First-principles data

With r2SCAN+rVV10, we obtain for tetrakis(dimethylamido)hafnium adsorbed on a full inhibitor layer of tris(dimethylamino)(methyl)silane (bound by SiMe(NMe2)3 → SiC5H15N2* + C2H6N*; 1.3 per nm²) on W(110) (clean surface) (cell footprint 1.48 nm²) (remark: not checked against measurements; the inhibitors move aside, over an unknown barrier) a molecular adsorption energy (negative if bound) of -0.93 eV.
Calculations on MoO2Cl2 adsorbed on a full inhibitor layer of (dimethylamino)dimethyl(3,3,3-trifluoropropyl)silane (bound by SiMe2(C2H4CF3)(NMe2) + H* → SiC5H10F3* + C2H7N; 2.1 per nm²) on a-SiO2 (4.1 OH/nm²) (cell footprint 1.45 nm²) with optB88-vdW//r2SCAN+rVV10 (remark: not checked against measurements; one patch of a glass that a learned potential made; the slab has a lower form) yield a molecular adsorption energy (negative if bound) of -0.67 eV.
Calculations on MoCl5 adsorbed on a full inhibitor layer of (dimethylamino)trimethylsilane (bound by SiMe3(NMe2) + H* → SiC3H9* + C2H7N; 3.1 per nm²) on hydroxylated m-HfO2(-111) (2.3 terminal OH/nm², 2.3 bridging OH/nm²) (cell footprint 1.31 nm²) with rev-vdW-DF2//r2SCAN+rVV10 (remark: not checked against measurements) yield a molecular adsorption energy (negative if bound) of -0.38 eV.
Calculations on H2O adsorbed on a full inhibitor layer of butanal (bound by butanal → C4H7O* + ½ H2; 5.6 per nm²) on pristine TiN(100) (cell footprint 1.78 nm²) with rev-vdW-DF2//r2SCAN+rVV10 (remark: r2SCAN+rVV10 missed its lab check on layers' densities and losses; includes a rearrangement of the surface) yield a molecular adsorption energy (negative if bound) of -1.00 eV.
Calculations on H2 adsorbed on Si(100)-(2×1), with one H on each dimer atom, carrying the product of Ru(PhEt)(Et-chd) → Ru(PhEt)* + Et-chd (cell footprint 1.18 nm²) with ωB97M-V//r2SCAN+rVV10 (remark: not checked against measurements; the precursor's own reaction is doubtful) yield a molecular adsorption energy (negative if bound) of -0.12 eV.
With rev-vdW-DF2//r2SCAN+rVV10, we obtain for triethylaluminium adsorbed on a full inhibitor layer of aniline (bound by aniline → C6H6N* + ½ H2; 5.4 per nm²) on bare Cu(111) (1.48 nm² cell) (remark: not checked against measurements) a molecular adsorption energy (negative if bound) of -0.49 eV.
Calculations on H2O adsorbed on a full inhibitor layer of 1,3-dimethylimidazol-2-ylidene (bound by IMe → C5H7N2* + ½ H2; 3.8 per nm²) on Ru(0001) (clean surface) (cell footprint 1.57 nm²) with optB88-vdW//r2SCAN+rVV10 (remark: r2SCAN+rVV10 missed its lab check on layers' densities and losses) yield a molecular adsorption energy (negative if bound) of -0.49 eV.
With r2SCAN+rVV10, we obtain for bis(ethylcyclopentadienyl)ruthenium adsorbed on a full inhibitor layer of 1,2-ethanedithiol (bound by ethanedithiol + NH2* → C2H5S2* + NH3; 3.4 per nm²) on a-Si3N4 surface bearing 4.3 NH2 groups and 4.3 NH groups per nm² (cell footprint 1.16 nm²) (remark: not checked against measurements; crowded by its periodic images; one patch of a glass that a learned potential made; the reference layer relaxed to a lower form; the slab has a lower form) a molecular adsorption energy (negative if bound) of -0.76 eV.
Calculations on MoO2Cl2 adsorbed on a full inhibitor layer of (dimethylamino)trimethylsilane (bound by SiMe3(NMe2) → SiC5H14N* + H*; 2.7 per nm²), less one molecule per cell, on CoSi2(111) (bare, Si-Co-Si termination) (cell footprint 1.10 nm²) with rev-vdW-DF2//r2SCAN+rVV10 (remark: not checked against measurements) yield a molecular adsorption energy (negative if bound) of -2.28 eV.
Calculations on H2 adsorbed on OH-terminated amorphous TiO2 (4.1 OH per nm²) carrying O-Ru(C5H5)(CO)2* formed via O-H* + RuCpEt(CO)2 → O-Ru(C5H5)(CO)2* + C2H6 (cell footprint 1.46 nm²) with rev-vdW-DF2//r2SCAN+rVV10 (remark: not checked against measurements; one patch of a glass that a learned potential made) yield a molecular adsorption energy (negative if bound) of -0.08 eV.
With rev-vdW-DF2//r2SCAN+rVV10, we obtain for Si(NCO)4 adsorbed on a full inhibitor layer of aniline (bound by aniline → C6H6N* + ½ H2; 2.6 per nm²), less one molecule per cell, on bare Mo(110) (1.54 nm² cell) (remark: not checked against measurements) a molecular adsorption energy (negative if bound) of -2.57 eV.
With rev-vdW-DF2//r2SCAN+rVV10, we obtain for bis(ethylcyclopentadienyl)ruthenium adsorbed on a full inhibitor layer of bis(dimethylamino)dimethylsilane (bound by SiMe2(NMe2)2 + H* → SiC4H12N* + C2H7N; 2.0 per nm²) on amorphous MoO3, OH coverage 4.1 nm⁻² (native MoOx model) (cell footprint 1.46 nm²) (remark: not checked against measurements; one patch of a glass that a learned potential made) a molecular adsorption energy (negative if bound) of -0.68 eV.
With r2SCAN+rVV10, we obtain for H2 adsorbed on a full inhibitor layer of ethanol (bound by EtOH + OH* → C2H5O* + H2O; 3.4 per nm²) on amorphous WO3 with 4.1 OH per nm² (a model of tungsten's native oxide) (1.46 nm² cell) (remark: this method missed its lab check on layers' densities and losses; one patch of a glass that a learned potential made) a molecular adsorption energy (negative if bound) of -0.10 eV.